Crystal  Space group  Case  Theory  Median free path (heat carriers) [nm]  Median speed (heat carriers) [km/s]  Median lifetime (heat carriers) [ps]
GaAlAsP  R3m  at 300 K  r²SCAN  280  3.2  85
δ-Ni2Al3  P-3m1  at 300 K  r²SCAN  53  4.1  11
θ-Al2O3  C2/m  at 300 K  r²SCAN  53  5.4  9.1
SnHg2SiP4  I-4  T = 300 K  r²SCAN  100  2.0  46
Janus SnSeS  -  T = 600 K  r²SCAN+rVV10  25  2.7  7.7
CsICl2  R-3m  T = 300 K  r²SCAN+rVV10  5.8  1.4  3.2
Bi5Gd3O12  I-43m  T = 300 K  r²SCAN  36  2.1  19
LuWO4  P2/c  at 300 K  r²SCAN+U  34  2.6  12
Fe2O5P  C2/c  T = 600 K  r²SCAN+U  3.7  3.2  1.2
SnCaSe3  R-3  T = 300 K  r²SCAN+rVV10  31  1.9  14
TaScNi2O6  R3  T = 600 K  r²SCAN+U  35  3.3  7.4
CuZnO3H3Cl  P2_1/m  T = 300 K  r²SCAN+rVV10  33  2.6  12
CdSiN2  Pna21  at 600 K  r²SCAN  160  3.6  36
luzonite-type AlGa3As4  -  T = 600 K  r²SCAN  120  2.5  36
SrCaGaGeN  P21/m  at 300 K  r²SCAN  35  2.6  12
TeSe3O  P1  T = 300 K  r²SCAN+rVV10  14  1.5  8.3
SnRhCa2O6  P2_1/c  T = 300 K  r²SCAN  37  3.4  9.5
ZnDyPO  R-3m  T = 300 K  r²SCAN  55  2.5  21
Pt2BaS3  P4_12_12  T = 600 K  r²SCAN  3.1  1.4  2.2
CoSnTeO6  P-31c  at 600 K  r²SCAN+U  18  3.0  4.9
RhYF6  R-3  T = 300 K  r²SCAN  16  2.5  5.5
Al2MnAsO8  Cmmm  T = 600 K  r²SCAN+U  23  4.7  4.2
ZnIn2SnP4  I-42m  at 600 K  r²SCAN  180  2.6  66
Cu2O3H3Cl  P2_1/m  T = 300 K  r²SCAN+rVV10  16  2.5  6.4